DFT results

a dielectric-dependent hybrid with spin–orbit coupling run on β-Al0.5Ga1.5O3/β-AlGaO3 on β-Ga2O3(001) finished: CBM of β-AlGaO3 relative to β-Al0.5Ga1.5O3 = 0.494 eV, calculated band gap Eg of β-Al0.5Ga1.5O3 = 5.39 eV, calculated band gap Eg of β-AlGaO3 = 6.04 eV
r2SCAN+rVV10 run on AlGa3N4(010) [Cm] [wurtzite (11-20)] on SiGe(110) [F-43m] finished: ideal work of separation = 2.14 J/m^2, closest atomic contact across the interface = 1.80 angstrom, interface dipole (ID) = -0.688 eV